First-principles data

r²SCAN+rVV10 gives triclinic C6H12N10O3 (P-1) a C 2p orbital occupancy per atom of 2.2, a centre of gravity of the occupied C 2p states with respect to the top of the valence band of -6.17 eV, a H 1s orbital occupancy per atom of 0.5, a centre of gravity of the occupied H 1s states with respect to the top of the valence band of -7.10 eV, an O 2p orbital occupancy per atom of 4.8 and a centre of gravity of the occupied O 2p states with respect to the top of the valence band of -2.70 eV. r2SCAN predicts that tetragonal Ca2Au4Al3Sn (P-4m2) has a Sn 5p orbital occupancy per atom of 3.1 and a band center ε_5p − E_F of occupied Sn states of -3.51 eV. r2SCAN gives hexagonal Rb2PaSi3O9 (P63/m) a Si 3p orbital occupancy per atom of 0.9, a centre of gravity of the occupied Si 3p states with respect to the top of the valence band of -8.10 eV, an O 2p orbital occupancy per atom of 5.0 and a centre of gravity of the occupied O 2p states with respect to the top of the valence band of -6.34 eV. r2SCAN predicts that YRhIrGe2 (P4/nmm) has a Ge 4s orbital occupancy per atom of 1.3, a band center ε_4s − E_F of occupied Ge states of -9.58 eV, a Ge 4p orbital occupancy per atom of 2.8 and a band center ε_4p − E_F of occupied Ge states of -3.97 eV. r2SCAN predicts that monoclinic ordered AuIn0.5Ga0.5O3 (C2/c) has an Au 5d orbital occupancy per atom of 8.8, a centre of gravity of the occupied Au 5d states with respect to the top of the valence band of -3.97 eV, an In 5s orbital occupancy per atom of 0.6, a centre of gravity of the occupied In 5s states with respect to the top of the valence band of -5.37 eV, an In 5p orbital occupancy per atom of 0.7 and a centre of gravity of the occupied In 5p states with respect to the top of the valence band of -3.84 eV. r²SCAN+U predicts that wakefieldite (CeVO4) has an O 2p orbital occupancy per atom of 4.7 and a centre of gravity of the occupied O 2p states with respect to the top of the valence band of -4.67 eV. r2SCAN gives hexagonal VMoGaC (P-6m2) a Ga 4p orbital occupancy per atom of 2.2, a band center ε_4p − E_F of occupied Ga states of -3.62 eV, a C 2p orbital occupancy per atom of 3.2 and a band center ε_2p − E_F of occupied C states of -5.25 eV. r2SCAN gives Sc2Mg7 (P-31m) a Sc 3d orbital occupancy per atom of 2.1 and a band center ε_3d − E_F of occupied Sc states of -0.93 eV. r2SCAN gives Sr2Pd2ZnGa (Ibam) a Pd 4d orbital occupancy per atom of 9.5, a band center ε_4d − E_F of occupied Pd states of -3.10 eV, a Zn 3d orbital occupancy per atom of 10, a band center ε_3d − E_F of occupied Zn states of -7.36 eV, a Ga 4s orbital occupancy per atom of 1.5 and a band center ε_4s − E_F of occupied Ga states of -6.14 eV. r2SCAN gives cubic ZnPaF6 (Fm-3m) a F 2p orbital occupancy per atom of 5.5 and a centre of gravity of the occupied F 2p states with respect to the top of the valence band of -6.62 eV. r2SCAN predicts that CaHg2TeO6 (R-3) has an O 2p orbital occupancy per atom of 5.1 and a centre of gravity of the occupied O 2p states with respect to the top of the valence band of -2.38 eV. r2SCAN gives hexagonal Cu6InGe (P-6m2) a Cu 3d orbital occupancy per atom of 9.8, a band center ε_3d − E_F of occupied Cu states of -3.28 eV, an In 5s orbital occupancy per atom of 1.3, a band center ε_5s − E_F of occupied In states of -6.62 eV, an In 5p orbital occupancy per atom of 2.8 and a band center ε_5p − E_F of occupied In states of -3.78 eV. r²SCAN+rVV10 predicts that Pb6S5 (C2/m) has a Pb 6s orbital occupancy per atom of 1.9, a band center ε_6s − E_F of occupied Pb states of -8.28 eV, a Pb 6p orbital occupancy per atom of 1.6, a S 3p orbital occupancy per atom of 4.6 and a band center ε_3p − E_F of occupied S states of -3.58 eV. r2SCAN predicts that Cr2TeSe2 (Immm) has a Cr 3d orbital occupancy per atom of 4.8, a band center ε_3d − E_F of occupied Cr states of -2.43 eV, a Te 5s orbital occupancy per atom of 1.8, a band center ε_5s − E_F of occupied Te states of -11.12 eV, a Te 5p orbital occupancy per atom of 4.6 and a band center ε_5p − E_F of occupied Te states of -2.49 eV. r2SCAN gives tetragonal ordered Mg2In0.5Ga2.5 (P4/mmm) an In 5s orbital occupancy per atom of 1.2, a band center ε_5s − E_F of occupied In states of -4.65 eV, an In 5p orbital occupancy per atom of 1.7, a band center ε_5p − E_F of occupied In states of -4.58 eV, a Ga 4s orbital occupancy per atom of 1.5 and a band center ε_4s − E_F of occupied Ga states of -5.82 eV. r2SCAN predicts that tetragonal BaIr4Ge6 (I-42m) has a Ba 5p orbital occupancy per atom of 5.9, a band center ε_5p − E_F of occupied Ba states of -13.02 eV, an Ir 5d orbital occupancy per atom of 8.1, a band center ε_5d − E_F of occupied Ir states of -3.55 eV, a Ge 4s orbital occupancy per atom of 1.5 and a band center ε_4s − E_F of occupied Ge states of -9.15 eV. r2SCAN gives La4Pd3Au5 (Pm) a La 5d orbital occupancy per atom of 2.1, a band center ε_5d − E_F of occupied La states of -2.71 eV, a La 4f orbital occupancy per atom of 0.2, a band center ε_4f − E_F of occupied La states of -2.54 eV, a Pd 4d orbital occupancy per atom of 9.3 and a band center ε_4d − E_F of occupied Pd states of -3.07 eV. r2SCAN gives YCoGa5 (P4/mmm) a Ga 4p orbital occupancy per atom of 2.0 and a band center ε_4p − E_F of occupied Ga states of -3.68 eV. r²SCAN+rVV10 gives monoclinic Ba6BiAs2P (P21/c) a Ba 5p orbital occupancy per atom of 6.0, a centre of gravity of the occupied Ba 5p states with respect to the top of the valence band of -13.23 eV, a Bi 6s orbital occupancy per atom of 1.8, a centre of gravity of the occupied Bi 6s states with respect to the top of the valence band of -9.15 eV, a Bi 6p orbital occupancy per atom of 4.9 and a centre of gravity of the occupied Bi 6p states with respect to the top of the valence band of -0.61 eV. r²SCAN+U predicts that Np2AmO6 (P-3m1) has an Am 5f orbital occupancy per atom of 6.0, a band center ε_5f − E_F of occupied Am states of -1.36 eV, an O 2p orbital occupancy per atom of 4.7 and a band center ε_2p − E_F of occupied O states of -3.52 eV. r2SCAN predicts that tetragonal Zr2Pd3 (I4/mmm) has a Zr 4d orbital occupancy per atom of 2.9, a band center ε_4d − E_F of occupied Zr states of -2.69 eV, a Pd 4d orbital occupancy per atom of 9.2 and a band center ε_4d − E_F of occupied Pd states of -3.66 eV. r2SCAN gives orthorhombic W2Si (Fddd) a W 5d orbital occupancy per atom of 5.1, a band center ε_5d − E_F of occupied W states of -3.18 eV, a Si 3p orbital occupancy per atom of 2.8 and a band center ε_3p − E_F of occupied Si states of -5.49 eV. r2SCAN predicts that rhombohedral Mg2Zr2Pd3 (R3m) has a Zr 4d orbital occupancy per atom of 3.1, a band center ε_4d − E_F of occupied Zr states of -2.29 eV, a Pd 4d orbital occupancy per atom of 9.3 and a band center ε_4d − E_F of occupied Pd states of -3.92 eV. r²SCAN+rVV10 gives triclinic C12H26Cl4N2O2Pt (P-1) a N 2p orbital occupancy per atom of 4.0, a centre of gravity of the occupied N 2p states with respect to the top of the valence band of -5.09 eV, a H 1s orbital occupancy per atom of 0.7, a centre of gravity of the occupied H 1s states with respect to the top of the valence band of -4.92 eV, a Pt 5d orbital occupancy per atom of 7.9 and a centre of gravity of the occupied Pt 5d states with respect to the top of the valence band of -3.33 eV. r2SCAN predicts that tetragonal BaSr2CaAu (P4/mmm) has a Ba 5p orbital occupancy per atom of 6.0, a band center ε_5p − E_F of occupied Ba states of -14.84 eV, an Au 5d orbital occupancy per atom of 9.9 and a band center ε_5d − E_F of occupied Au states of -4.94 eV. r²SCAN+U+rVV10 predicts that triclinic TlMoH2Br8 (P-1) has a Tl 6s orbital occupancy per atom of 1.6, a centre of gravity of the occupied Tl 6s states with respect to the top of the valence band of -4.72 eV, a Tl 6p orbital occupancy per atom of 1.1, a Mo 4d orbital occupancy per atom of 4.6, a centre of gravity of the occupied Mo 4d states with respect to the top of the valence band of -3.61 eV and a H 1s orbital occupancy per atom of 0.6. r²SCAN+rVV10 gives tetragonal Ga2BiAs (I-42d) a Ga 4s orbital occupancy per atom of 1.1, a band center ε_4s − E_F of occupied Ga states of -6.88 eV, a Ga 4p orbital occupancy per atom of 1.9, a Bi 6s orbital occupancy per atom of 1.5, a band center ε_6s − E_F of occupied Bi states of -11.08 eV and a Bi 6p orbital occupancy per atom of 3.3. r2SCAN gives Y2Pd6Sn (P-3m1) an Y 4d orbital occupancy per atom of 1.8, a band center ε_4d − E_F of occupied Y states of -2.76 eV, a Pd 4d orbital occupancy per atom of 9.3, a band center ε_4d − E_F of occupied Pd states of -3.10 eV, a Sn 5s orbital occupancy per atom of 1.3 and a band center ε_5s − E_F of occupied Sn states of -8.42 eV. r²SCAN+rVV10 predicts that monoclinic Y6GeSi2Te3 (C2/m) has an Y 4d orbital occupancy per atom of 2.0, a band center ε_4d − E_F of occupied Y states of -2.35 eV, a Ge 4s orbital occupancy per atom of 1.4, a band center ε_4s − E_F of occupied Ge states of -7.80 eV, a Ge 4p orbital occupancy per atom of 3.3 and a band center ε_4p − E_F of occupied Ge states of -1.29 eV. r2SCAN gives tetragonal Ag2InSn (P4/mmm) a Sn 5s orbital occupancy per atom of 1.6, a band center ε_5s − E_F of occupied Sn states of -7.11 eV, a Sn 5p orbital occupancy per atom of 2.8 and a band center ε_5p − E_F of occupied Sn states of -3.48 eV. r2SCAN gives trigonal BaLaAl2Ge2 (P-3m1) an Al 3p orbital occupancy per atom of 2.2, a band center ε_3p − E_F of occupied Al states of -3.28 eV, a Ge 4s orbital occupancy per atom of 1.3, a band center ε_4s − E_F of occupied Ge states of -9.27 eV, a Ge 4p orbital occupancy per atom of 3.3 and a band center ε_4p − E_F of occupied Ge states of -2.97 eV. r²SCAN+U predicts that trigonal BaFeRuO6 (P312) has an O 2p orbital occupancy per atom of 4.9 and a band center ε_2p − E_F of occupied O states of -3.06 eV.